amorphous InGaZnO4, In atom (bonded to 6 O; 3.65 Å from the defect) at an O vacancy (charge 0; the missing O was bonded to 2 Ga and 1 Zn; nearest metals Ga at 1.3 Å, Zn at 1.9 Å, Ga at 2.5 Å, Ga at 3.1 Å and Zn at 3.4 Å) by LAK on r2SCAN geometries (remark: such values missed their lab check, which had only other elements; a learned potential made the glass) => quadrupole coupling C_Q of ¹¹⁵In 236 MHz
amorphous mixed oxide of indium, gallium and zinc in the atomic proportions 4:2:3, In atom (bonded to 5 O at 2.06 to 2.21 Å), defect-free, melt-quenched sample 5 by LAK on r2SCAN geometries (remark: such values missed their lab check, which had only other elements; a learned potential made the glass) => quadrupole coupling C_Q of ¹¹⁵In 126 MHz
a-In$_2$O$_3$, In atom (neighbours O at 2.12, 2.14, 2.15, 2.18 and 2.18 Å; nearest metal In at 3.18 Å; 2.69 Å from the defect) at interstitial H (charge +1; as a hydroxyl; nearest metals In at 2.7 Å, In at 2.7 Å, In at 2.8 Å, In at 3.1 Å and In at 3.3 Å) by LAK on r2SCAN geometries (remark: such values missed their lab check, which had only other elements; a learned potential made the glass; includes a lasting rearrangement of the glass) => quadrupole coupling C_Q of ¹¹⁵In 192 MHz, field-gradient asymmetry η 0.31
amorphous mixed oxide of indium, gallium and zinc in the atomic proportions 3:1:2, In atom (neighbours O at 2.05, 2.22, 2.33, 2.44 and 2.63 Å; H at 1.70 Å; nearest metal Zn at 3.05 Å; 1.7 Å from the defect) at interstitial H (charge -1; as H on metal; nearest metals In at 1.7 Å, Ga at 1.9 Å, Zn at 2.9 Å, Ga at 3.0 Å and Ga at 3.2 Å) by HSE06 on r2SCAN geometries (remark: such values missed their lab check, which had only other elements; a learned potential made the glass; usually not the lowest form at this charge) => quadrupole coupling C_Q of ¹¹⁵In -606 MHz, field-gradient asymmetry η 0.28
amorphous mixed oxide of indium, gallium and zinc in the atomic proportions 4:1:1, In atom (bonded to 5 O; to 6 O without the defect; 2.49 Å from the defect) at an O vacancy holding two H (charge 0; as two H on metals; the missing O was bonded to 2 In, 1 Ga and 1 Zn; nearest metals Ga at 2.0 Å, In at 2.4 Å, Zn at 2.4 Å, In at 2.5 Å and In at 3.2 Å) by DFT (r2SCAN) (remark: such values missed their lab check, which had only other elements; a learned potential made the glass) => quadrupole coupling C_Q of ¹¹⁵In 257 MHz, field-gradient asymmetry η 0.47